1. CdF4In2 (space group I4/mmm): vdW-DF-cx directional harmonic mean hole mass ⟨1/mh*⟩⁻¹ 0.704 mₑ, G_VRH 21.16 GPa, Hill-averaged Young's modulus 52.25 GPa, C11 75.04 GPa, C12 46.89 GPa